First-principles data

When monoclinic Ba2Bi2O5 (P2_1/c) is calculated with r2SCAN meta-GGA, the a-axis lattice thermal conductivity at room temperature (r2SCAN, phonon BTE) is 1.36 W m-1 K-1, the κL along b at room temperature (r2SCAN, phonon BTE) is 1.25 W m-1 K-1, the κL along c at room temperature (r2SCAN-BTE) is 1.35 W m-1 K-1, the phonon MFP at 50% of cumulative κL at room temperature from the Boltzmann transport equation with r2SCAN is 5.1 nm, the average lattice thermal conductivity κL at room temperature without isotope scattering (Boltzmann transport equation, r2SCAN) is 1.29 W m-1 K-1 and the r2SCAN BTE 4ph share of heat-carrying phonon scattering at room temperature is 14.8 %.